MgHgSi2P4 in I-4 was studied in AMSET without the carriers' screening of phonons (r²SCAN's bands fitted to HSE06's, with spin-orbit coupling), where its hole mobility at 900 K (AMSET) equals 8 cm²/Vs, its peak thermoelectric power factor (PF) for holes calculated with AMSET at 900 K equals 28.1 μW/(cm K²), its AMSET-predicted Seebeck coefficient α at n_h = 10¹⁹ cm⁻³ and T = 900 K equals 584 μV/K, its maximum p-type thermoelectric figure of merit at 900 K (assumed κ_L) equals 1.55, its second-best-axis μ_p at 900 K computed with AMSET equals 8 cm²/Vs and its intrinsic hole–polar-phonon scattering rate at 900 K equals 168.9 per ps. Ga2Se2Te in I41md was studied in AMSET without the carriers' screening of phonons (r²SCAN's bands fitted to HSE06's, with spin-orbit coupling), where its hole mobility at 900 K (AMSET) equals 4 cm²/Vs, its peak thermoelectric power factor (PF) for holes calculated with AMSET at 900 K equals 3.4 μW/(cm K²), its AMSET-predicted Seebeck coefficient α at n_h = 10¹⁹ cm⁻³ and T = 900 K equals 436 μV/K, its maximum p-type thermoelectric figure of merit at 900 K (assumed κ_L) equals 0.27, its second-best-axis μ_p at 900 K computed with AMSET equals 4 cm²/Vs and its intrinsic hole–polar-phonon scattering rate at 900 K equals 256.4 per ps.